Calculations on ordered Ta$_{1.5}$Nb$_{2.5}$Au (space group Amm2) (4 GPa) with r²SCAN yield a lowest optical phonon at the zone centre (negative if imaginary) of 42.80 cm⁻¹.
With PBEsol, we obtain for Al$_2$ZnSnN$_4$ (space group Pm) a hole mass (harmonic mean over directions) of 0.494 m_e, a shear modulus (Hill average) of 86.16 GPa, a Young's modulus (Hill average) of 221.4 GPa, a Poisson's ratio (Hill average) of 0.285 and a longitudinal speed of sound in a polycrystal of 7.472 km/s.